When a Zn atom (bonded to 5 O at 1.97 to 2.43 Å) in amorphous InGaZnO4 (cooled at 270 K/ps) (defect-free, quenched sample 7) is calculated with r2SCAN with semicore states (remark: such values missed their lab check; a learned potential made the glass), the electric quadrupole interaction constant C_Q(⁶⁷Zn) is 19.2 MHz.